Simulation summary

| Crystal | Symmetry | Case | Theory | Remark | Work function [eV] |
|---|---|---|---|---|---|
| Cr₃Ca₂O₈ | C2/m, no. 12 | (110) facet, 5.1 Å thin film | HSE06 hybrid DFT | doubtful: the run may have ended in a false, metastable or unconverged electronic or spin state | 5.6 |
| MnCoSn4 | I422 | (100) surface, 6.4 Å film | GGA-PBEsol | - | 4.1 |
| BiAuPd₄Mg₂ | R-3m, no. 166 | (11-20) facet, 9.1 Å thin film | r²SCAN+SOC | - | 4.3 |
| WSTe | F-43m, no. 216 | (001) facet, 10.2 Å thin film | GGA-PBEsol | - | 4.8 |
| RuCaB | P4/nmm, no. 129 | (100) facet, 9.9 Å thin film | HSE06 hybrid DFT | - | 3.5 |
| BiRhSr | P2₁/m, no. 11 | (010) facet, 9.0 Å thin film | optB88-vdW | - | 3.7 |
| Ti₃Zr₂Si₄ | P2₁/c, no. 14 | (010) facet, 6.8 Å thin film | HSE06 hybrid DFT | - | 3.1 |
| Ni₂ScGe₂ | I4/mmm, no. 139 | (100) facet, 5.8 Å thin film | GGA-PBEsol | - | 4.4 |
| Ga₂CuPtCa | I-4m2, no. 119 | (100) facet, 6.2 Å thin film | vdW-DF-cx | - | 3.4 |
| CuAuZr | - | film, in (100) orientation,, about 8 Å thick, with silver in place of the outermost gold | WC | - | 3.5 |
| Ni₂PdCo | P-6m2, no. 187 | (11-20) facet, 6.4 Å thin film | r2SCAN meta-GGA | - | 4.5 |
| InRh₂P | Pmmn, no. 59 | (100) facet, 3.5 Å thin film | GGA-PBEsol | - | 4.5 |